First-principles data

HSE06 hybrid DFT run on monoclinic zirconia in P21/c, monoclinic, (F_O + Y_Zr) complex, charge -1, spin 1/2, on the O site with 3 Zr at a mean 2.09 Å, about C1 symmetry, nucleus: Zr with 7 O at 2.05 to 2.30 Å, 3.31 Å from the atom with the most spin (remark: hardly checked against measurements for such a metal; the orbital term is left out, and may be large; the isotropic part lacks core polarization) finished: axial ⁹¹Zr hyperfine coupling b (A∥ = a + 2b) = -1.81 MHz